Within mBEEF, LiSr$_{4}$Ta$_{3}$O$_{12}$ (Im$\bar{3}$m, no. 229) (remark: doubtful) is found to have a hole mass (harmonic mean over directions) of 1.665 m_e. Within DFT-HSE06, AuInO$_{2}$ (R$\bar{3}$m, no. 166) is found to have a hole mass (harmonic mean over directions) of 0.491 m_e. Cd$_{2}$Hg$_{2}$ZnS$_{5}$ (Cm, no. 8) was studied in DFT-PBEsol, where its hole mass (harmonic mean over directions) equals 0.167 m_e, its shear modulus (Hill average) equals 19.21 GPa, its Young's modulus (Hill average) equals 52.37 GPa, its Poisson's ratio (Hill average) equals 0.363 and its longitudinal speed of sound in a polycrystal equals 3.870 km/s. Within DFT-PBEsol, BaHBrCl (Pm, no. 6) (remark: doubtful) is found to have a hole mass (harmonic mean over directions) of 1.022 m_e. Within DFT-r2SCAN, AgCd$_{2}$AlS$_{4}$ (I$\bar{4}$2m, no. 121) (remark: doubtful) is found to have a hole mass (harmonic mean over directions) of 1.337 m_e. Within MGGAC, NaLi$_{3}$Be$_{4}$Sb$_{4}$ (I4mm, no. 107) is found to have a hole mass (harmonic mean over directions) of 0.296 m_e. Within DFT-r2SCAN, FrAgS (Cmcm, no. 63) is found to have a hole mass (harmonic mean over directions) of 1.087 m_e. An ultrathin sheet of BiSbSeTe$_{2}$ (Cm, no. 8) (thickness 1 layer) was studied in r²SCAN+D3(BJ), where its hole mass (harmonic mean over directions) equals 0.445 m_e.